Simulation summary

| Compound | Symmetry | Case | Functional | Result |
|---|---|---|---|---|
| tetragonal Mo$_5$Si$_3$ (101) | - | - | DFT (r2SCAN) | surface energy 2.44 J/m2 |
| AgCu$_2$AsO$_4$ | Cc, no. 9 | - | r2SCAN+rVV10 | mean atomic volume 12.9 Å^3/atom |
| VMn3Co8Si4 | Pm-3m | - | DFT (r2SCAN) | shear modulus 126 GPa; Young's modulus of elasticity 319 GPa |
| Cs$_2$Cu$_2$TiTe$_4$ (cesium copper titanium telluride) | C222, no. 21 | (010) surface plane | DFT (r2SCAN) | surface energy 0.26 J/m2 |